Simulation summary

Within DFT (r2SCAN), BaCuZn2 in Cmcm is found to have a mean atomic volume of 22.7 Å3/atom.
Within r2SCAN+U, a Mg interstitial in HoY3Fe4Ge8O28 in P1 (remark: with one Fe atom pushed out of its site) is found to have a single-Mg insertion potential of 1.17 V and a volume occupied by a single inserted Mg atom of 24.8 Å³.
Within optB86b-vdW, Pt17SiO36 in P-3m1 is found to have a magnetic moment of 0.00 μB/atom.
ZnGaAsS in R3m was studied in the study of doping limits (r2SCAN+rVV10, against HSE06's band edges), where its upper limit of the Fermi level under n-type doping, measured down from the CBM equals 0.51 eV and its E_pin(p-type) − E_VBM equals -0.40 eV.
aluminum telluride in R-3c was studied in the study of doping limits (r2SCAN+rVV10, against HSE06's band edges), where its upper limit of the Fermi level under n-type doping, measured down from the CBM equals -0.20 eV and its E_pin(p-type) − E_VBM equals -0.10 eV.
Th5AsSe4 in Immm was studied in DFT (r2SCAN), where its crystal density equals 9.74 g/cm3, its energy above the lowest-energy combination of other phases equals 3 meV/atom, its atomisation energy per atom equals 5.98 eV atom⁻¹ and its electronic density of states at the Fermi level N(E_F) equals 0.66 per eV per atom.
The (111) surface of MnIr3Al4 in Pmmm was studied in DFT (r2SCAN), where its work function equals 4.25 eV.
The (2 0 1) surface plane of silver vanadium phosphorus oxide in C2/m was studied in DFT (r2SCAN), where its surface energy per unit area equals 0.29 J/m2.
Sc10Bi3Te3 in P-62m was studied in r2SCAN+rVV10, where its formation energy equals -0.83 eV atom⁻¹.
Within DFT (r2SCAN), the (0001) surface plane of Mn10Sn3Si3 in P-62m is found to have a surface energy per unit area of 0.94 J/m2.
Sc6As5Se in C2/m was studied in DFT (r2SCAN), where its degree of elongation of the equilibrium particle shape equals 1, its equilibrium morphology flatness equals 1, its Wulff-averaged surface energy equals 0.70 J/m2, its ΔE_f (5 nm particle) equals -1.540 eV atom⁻¹ and its particle sphericity from the Wulff construction equals 0.81.
Sr6HoSc(BO3)6 in R-3 was studied in DFT (r2SCAN), where its ε_∞ (r2SCAN) equals 3.09.
Within r2SCAN+rVV10, Cu2ZnSiTeS3 in Cm is found to have a compression modulus of 80 GPa.
Within r2SCAN+rVV10, Zn(C4H6N2)(HPO3) in P212121 is found to have a formation energy of -0.64 eV atom⁻¹.
A Sn atom occupying a Se lattice site in MgZnSe2 in P-4m2 was studied in r2SCAN+rVV10, against HSE06's band edges, where its position of the defect's donor level below E_CBM equals 1.63 eV, its acceptor ionization energy equals 2.02 eV and its distance of the deepest charge transition level from the closer band edge equals 1.31 eV.
Within DFT (r2SCAN), the (1 1 0) surface plane of ZrRh2Cu in P4/mmm is found to have a work function of 4.21 eV.
Within DFT (r2SCAN), the (100) surface of LaNi2As2 in P4/nmm (no spin) is found to have a work function of 3.91 eV.
Within DD-RSH-CAM, PrSF in P4/nmm (remark: 4f levels left out) is found to have a calculated VBM–CBM gap of 2.64 eV. As measured, PrSF (P4/nmm) has an optical gap of 2.6 eV (tetragonal, PbFCl type, diffuse reflectance).
Within DFT (r2SCAN), neodymium arsenate in P21/c is found to have a formation energy of -2.56 eV atom⁻¹.
Within r2SCAN+rVV10, ThSbSe in P4/nmm is found to have a crystal density of 9.02 g/cm3, an atomisation energy per atom of 5.42 eV atom⁻¹ and an electronic density of states at the Fermi level N(E_F) of 0.434 per eV per atom.
Within r2SCAN+rVV10, the (1 1 1) surface plane of Sc3TiO in Pm-3m is found to have a surface energy per unit area of 1.63 J/m2.
Within DFT (r2SCAN), NiGa2Se4 in I-4 (ISPIN = 1) is found to have a formation energy of -0.48 eV atom⁻¹.
Within DFT (r2SCAN), the (1 1 2) surface plane of Sc3ZrO in P4/mmm is found to have a surface energy per unit area of 1.34 J/m2.
Mg3HgTe4 in P-43m was studied in r2SCANh, where its mean atomic volume equals 34.0 Å3/atom.